- BiLuO8V2 (No. 119): GGA-PBEsol directional harmonic mean hole mass ⟨1/mh*⟩⁻¹ 1.219 m_e, G_VRH 45.46 GPa, modulus of elasticity (Hill average) 122.5 GPa, highest Γ-point phonon frequency of the simulation cell 881.7 cm⁻¹, formation energy referenced to the I41/amd phases of BiVO4 and LuVO4 10.49 meV atom⁻¹, Poisson's ratio (Voigt–Reuss–Hill average) 0.347